First-principles data

Q: What does DFT-r2SCAN give for HfTiN₂O (I4mm) (remark: doubtful)?
A: The CBM effective mass is 0.37 mₑ.

Q: What does DFT-PBEsol give for CsBaCO₃F (P-6m2)?
A: The CBM effective mass is 0.52 mₑ.

Task: estimate the MN12-L result for Zr₃S₂Se₄ (R3).
Answer: CBM effective mass 0.63 mₑ

Task: estimate the PBEsol+D3(BJ) result for Ba₂CdGa₂O₆ (C2/m).
Answer: CBM effective mass 0.34 mₑ

Q: What does r²SCAN+D3(BJ)+SOC give for LiCdBiF6 (P3)?
A: The CBM effective mass is 1.81 mₑ.

Task: estimate the LDA (VWN) result for LiAlTe2 (P-3m1).
Answer: CBM effective mass 0.27 mₑ

Q: What does DFT-HSE06 give for RbSnInBr₂Cl₄ (C2)?
A: The CBM effective mass is 0.98 mₑ.

Q: What does DFT-r2SCAN give for chalcopyrite ZnSiN₂?
A: The CBM effective mass is 0.35 mₑ.

Q: What does DFT (LDA) give for Zn3CdAs4P4 (P1)?
A: The CBM effective mass is 0.22 mₑ.

Q: What does DFT-r2SCAN give for ordered Mg₀.₂Cd₀.₈Se (I-4)?
A: The CBM effective mass is 0.13 mₑ.

Q: What does WC give for ordered BaLaAgSe₀.₅S₂.₅ (Cm)?
A: The CBM effective mass is 0.47 mₑ.

Task: estimate the DFT-PBEsol result for Sr₃SbBr₃ (Pm-3m).
Answer: CBM effective mass 0.36 mₑ

Q: What does DFT (LDA) give for LuInTa2O8 (Cm) (remark: doubtful)?
A: The CBM effective mass is 0.81 mₑ.

Q: What does r²SCAN+D3(BJ) give for H₂As₂ZrO₆ (P-3)?
A: The CBM effective mass is 1.26 mₑ.

Task: estimate the DFT-r2SCAN result for Cu₂CdCl₄ (P-42m).
Answer: CBM effective mass 0.35 mₑ

Q: What does DFT-r2SCAN give for LaAuS₂O (P2₁)?
A: The CBM effective mass is 1.49 mₑ.